DFT-PBEsol run on h-BN-like AlN with 6.25% Si and 2.08% compensating vacancies on the cation sublattice, constrained to be planar, clamped to the wurtzite phase's (0001) plane at -1% biaxial strain, one quasi-random Al44Si3N48 cell (remark: not checked against measurements) finished: energy relative to the wurtzite film = 442.4 meV per formula unit
DFT-PBEsol run on layered hexagonal (held flat) AlN with Zn on 16.7% of the cation sites and Zr on 16.7% of the cation sites, clamped to the wurtzite phase's (0001) plane at -2% biaxial strain, one quasi-random Al32Zn8Zr8N48 cell (remark: not checked against measurements) finished: energy relative to the wurtzite film = 408.0 meV per formula unit
DFT (r2SCAN) run on layered hexagonal (held flat) ZnO with Ca on 25% of the cation sites, clamped to the wurtzite phase's (0001) plane at +3% biaxial strain, one quasi-random Zn36Ca12O48 cell (remark: not checked against measurements) finished: energy relative to the wurtzite film = 70.9 meV per formula unit
HSE06 on r2SCAN+rVV10 geometries run on AlN with dual cation substitution by Ca (16.7%) and Zr (16.7%) in the layered-hexagonal (h-BN-type) phase, layers held planar, clamped to the wurtzite phase's (0001) plane at -1% biaxial strain, one quasi-random Al32Ca8Zr8N48 cell (remark: not checked against measurements) finished: energy relative to the wurtzite film = 362.1 meV per formula unit